Computed values

Compound & Symmetry & Case & Functional & Result & observed \\
\hline
orthorhombic Sn$_2$Cu$_2$Ir$_3$Hf$_3$Sc$_2$Sb$_3$ & Imm2, no. 44 & - & r2SCAN meta-GGA & bulk modulus B 132 GPa & - \\
FeSi-type OsSi & - & spin-paired calculation & r2SCAN meta-GGA & calculated E$_{gap}$ 0.61 eV & OsSi (cubic, P213): band gap 0.34 eV \\
rhombohedral MoScO$_3$ & R3c, no. 161 & - & r²SCAN+U & total magnetic moment per atom 0.00 Bohr magnetons per atom & - \\
rhombohedral Ir$_3$WY$_2$ & R$\bar{3}$m, no. 166 & (11$\bar{2}$3) surface plane & r2SCAN meta-GGA & surface energy 2.16 J/m² & - \\